Computed values

| formula | case | method | remark | result |
|---|---|---|---|---|
| monoclinic hafnium(IV) oxide | Sn_Hf-C_O associate, charge +2, at a 3-fold site of O, C1 symmetry, local vibrational mode: the 3rd highest of 3 | r2SCAN meta-GGA | its lab check passed, but had no case like this | harmonic isotopic shift Δν relative to ¹²C on ¹³C labeling of the defect's C atom -20.5 cm-1; ¹⁶O → ¹⁸O isotope shift of the harmonic frequency for an O atom 1.44 Å from the defect C atom -8.8 cm-1 |
| elemental silicon | H_i-Se_Si associate, charge +1, C3v symmetry, local vibrational mode: the 2nd highest of 2, a bend or wag of H across its bond to Si, 2-fold degenerate | r2SCAN meta-GGA | - | deuterium isotopic shift Δν in the harmonic approximation (D substituted for the defect H) -225.8 cm-1; harmonic isotopic frequency ratio ω_H/ω_D (D substituted for the H atom of the defect) 1.397 |